DFT results

We ran transition-state theory on HSE06-D3(BJ)//r²SCAN+rVV10 on the reaction O-H* + BCl3 + NMe3 → O-BCl2* + NMe3·HCl (first ligand exchange) on (101) face of α-cristobalite (SiO2) bearing 4.9 single silanols (≡Si–OH) per square nanometre (1.63 nm² cell) (remark: r2SCAN+rVV10 missed its lab check on barriers; a higher saddle may lie on the way; other bonds change too) and found that its log10 of the rate constant of crossing the barrier in s⁻¹ (from the adsorbed state, 100 °C) is 3.6, its log10 of the rate constant of crossing the barrier in s⁻¹ (from the adsorbed state, 200 °C) is 5.9, its log10 of the rate constant of crossing the barrier in s⁻¹ (from the adsorbed state, 300 °C) is 7.4 and its log10 of the rate constant of crossing the barrier in s⁻¹ (from the adsorbed state, 400 °C) is 8.5.